First-principles data

crystal, space group, case, theory, remark, computed bandgap energy [eV]
ordered In₀.₇₅Ga₀.₂₅P₀.₂₅As₀.₇₅, Cm, +2% equibiaxial strain in (001), r2SCAN meta-GGA, doubtful: the gap is so narrow that the bands may be crossed or inverted, 0.09